First-principles data

cadmium fluoride (110)/strontium titanate (110) interface, fit 2; r²SCAN+rVV10; W_sep 1.48 J m⁻²; closest atomic contact across the interface 2.03 Å; potential step due to the interface dipole -1.26 eV